Compound & Space group & System & Method & Remark & Result \\
\hline
Ag3 Nb1 S4 & #215 & interstitial Ag & r2SCAN+rVV10 with HSE06 band edges & - & (1+/0) thermodynamic transition level above the valence band edge 1.73 eV; (1+/0) thermodynamic transition level below the conduction band edge 0.83 eV \\
cubic InP & #216 & pair made of an In-site vacancy and a P antisite on the In site & hybrid DFT (HSE06) & P_In–v_In can rearrange into a lower defect & magnetic moment (q = 0) 1 μB; magnetic moment (q = -1) 0 μB \\
Ba2 F2 S3 Sn1 & #62 & (111) surface, terminated by half a layer of S over half a layer of S, half a layer of Sn, half a layer of S and Sn & DFT (r2SCAN) & - & offset of occupied surface levels above the VB edge 0.37 eV; depth of empty surface states below the conduction band minimum 0.12 eV; average surface stress (fxx + fyy)/2 (positive in tension) 0.4 N/m \\
Al2 C1 N1 Ti4 & #164 & (10-10) surface, terminated by Al (out of Ti2Al) over 2 Ti (out of Ti2Al) and CN & DFT (r2SCAN) & - & average surface stress (fxx + fyy)/2 (positive in tension) 1.4 N/m \\
Ag1.25Cu0.75ZnSiS4 & Pc & random alloy & DFT (r2SCAN) & - & formation energy per atom -0.63 eV atom⁻¹ \\
Ga1 La2 N3 & #15 & Mg replacing La, Wyckoff site 8f, x = 0.24, y = 0.21, z = 0.85 & r2SCAN with HSE06 band edges & - & number of unpaired electrons per defect of charge +2 1; number of unpaired electrons per defect of charge +1 0.00; number of unpaired electrons per defect of charge -1 0.00 \\
Al2 As1 P1 & #115 & self-trapped hole (STH) & DFT (r2SCAN) & no self-trapped carrier was found & energy gain of the trapped state over the delocalized state 0.00 eV \\
TlMoO2(PO4) & Fddd & (010) surface, ending in 2 O over 4 O, from the bulk band edges & DFT (r2SCAN) & - & electron affinity (EA) 3.92 eV \\
Bi2 O2 S3 Sr2 & #12 & O-site vacancy & r2SCAN with HSE06 band edges & - & (2+/0) thermodynamic transition level above the valence band edge 0.97 eV; (2+/0) thermodynamic transition level below the conduction band edge 1.11 eV \\
Cu2Zn0.25Mg0.75SiSe4 & #31 & randomly substituted solid solution & hybrid DFT (HSE06) & - & calculated electronic band gap 1.98 eV \\
zinc-blende BN & - & pair made of C replacing N and C replacing N & DFT (r2SCAN) & - & (1+/0) thermodynamic transition level above the valence band edge -0.12 eV; (0/1-) thermodynamic transition level above the valence band edge 1.13 eV; (1-/2-) thermodynamic transition level above the valence band edge 1.98 eV \\
Ni1 Pt3 & #123 & zinc dissolved at low concentration & DFT (r2SCAN) & it replaces Ni & solution enthalpy at the solid solubility limit 0.34 eV; relaxation volume ΔV_rel 1.9 Å³ per solute atom \\